Computed values

optB88-vdW run on RuIrCo (P3m1), at 12 GPa finished: density of states within about 0.2 eV of the Fermi energy = 1.074 states/eV per atom, spin polarisation in the vicinity of the Fermi level = 4.25 %, maximum atom-resolved spin moment = 1.270 μ_B
MS1 run on Cu2NiSn (R3m), at 10 GPa finished: density of states within about 0.2 eV of the Fermi energy = 0.387 states/eV per atom
rVV10 run on Pt2VS6 (C2/m), on the lattice of Pt2TaS6 finished: density of states within about 0.2 eV of the Fermi energy = 0.476 states/eV per atom, spin polarisation in the vicinity of the Fermi level = 91.91 %, maximum atom-resolved spin moment = 1.070 μ_B
r²SCAN+SOC run on MgTiAg4 (Cmmm), +1.5% uniaxial strain along [100] finished: density of states within about 0.2 eV of the Fermi energy = 0.454 states/eV per atom